DFT results

palladium silicide (I4/mmm), Pt_Pd center, +1.5% biaxial strain in the (001) plane, 1/16 doping
functional: MS2
density of electronic states g(E) within roughly 0.4 eV on either side of the Fermi level: 0.399 states/eV per atom

NiPdSi (Amm2)
functional: DFT-LDA
remark: doubtful: it includes the strain energy of another functional's geometry
formation energy from the elements: -0.62 eV per atom

WVS2Se2 (P3m1), P_S center (next to 3 V), 12.5% P doping
functional: r²SCAN+D3(BJ)
density of electronic states g(E) within roughly 0.4 eV on either side of the Fermi level: 0.167 states/eV per atom
spin polarization around the Fermi energy: 19.03 %
net magnetic moment of the simulation cell (spin only): 3.188 μB
maximum spin magnetic moment on a single atom: 1.097 μB

Sc4O3S3 (R32), neutral Va_O center, 30-atom cell, μi = μi(pure element)
functional: MACE-MPA-0 (machine-learned potential)
defect formation enthalpy ΔHf: 6.04 eV

Li3Sb (P63/mmc), (11-20) surface, 11.4 Å film
functional: LAK
EA: 3.18 eV
measured: Li3Sb (hexagonal, P63/mmc): electron affinity 2.9 eV (n-type)

Cu2InAl3(110) slab (Fmm2), 8.6 Å thick layer
functional: DFT (PBEsol)
work function: 4.26 eV

In3GaAlSb5 (R3m), Hf_In center (site 2 of 3), sublattice concentration 1/12
functional: HSE06+D3(BJ)
calculated largest eigenvalue gap in the neighborhood of the Fermi level: 0.491 eV
calculated energy separation between the highest filled and lowest empty states: 0.000 eV

TiNbO4 (I-4m2)
functional: DFT (PBE)
net magnetic moment μ: 0.11 μB per atom